Calculated properties

One impact of a neutral 5 eV H atom on F-passivated 2×1 Si(100) surface with each dimer atom capped by a single F (θ = 0°, impact point 0.1 Å from the uppermost Si atom, impact parameter 0.59 Å to an F at +1.5 Å and 0.10 Å to an Si at 0 Å relative to the top, T_s = 0 K) was studied in r²SCAN molecular dynamics (remark: the total energy wasn't well conserved; one trajectory, not a mean), where its peak recoil kinetic energy of any single Si atom in the slab equals 0.25 eV and its peak recoil kinetic energy of any single F atom in the slab equals 0.45 eV.